{"compound": "ZrInAl2", "space_group": "P4/mmm", "method": "optB88-vdW", "remark": "doubtful", "average band velocity magnitude at E_F [10⁵ m/s]": 6.131}
{"compound": "Nb3MoAl2C2", "space_group": "P3m1", "method": "PBEsol", "density of states N(E) averaged over approximately E_F ± 0.2 eV [states/eV per atom]": 0.383, "VRH shear modulus G [GPa]": 122.6, "modulus of elasticity (Hill average) [GPa]": 301.9, "second-order elastic constant C11 [GPa]": 333.0, "second-order elastic constant C12 [GPa]": 88.38, "second-order elastic constant C13 [GPa]": 134.7}
{"compound": "SrAuCuGe2", "space_group": "I-4m2", "method": "PBEsol", "remark": "without LO-TO splitting", "highest optical phonon frequency at Γ [cm-1]": 216}
{"compound": "BaHBrCl", "space_group": "Pm", "system": "+1% biaxial strain in the (001) plane", "method": "r2SCAN", "d_max from Ba to its first coordination shell [Å]": 4.086, "ε_zz (z normal to the (001) plane) [%]": -0.879}
{"compound": "Nb2Ta", "space_group": "C2/m", "system": "+1% uniaxial strain along [100]", "method": "HSE06", "volume per atom [Å^3/atom]": 18.0}
{"compound": "Pd3Pt", "space_group": "I4/mmm", "method": "HSE06", "volume per atom [Å^3/atom]": 14.9}
{"compound": "Al5P2As2Sb", "space_group": "R3m", "method": "HISS", "average electron effective mass [m0]": 0.32}
{"compound": "MnNi3Ga2", "space_group": "P-3m1", "method": "SevenNet-0 (machine-learned potential)", "remark": "without LO-TO splitting", "highest optical phonon frequency at Γ [cm-1]": 226}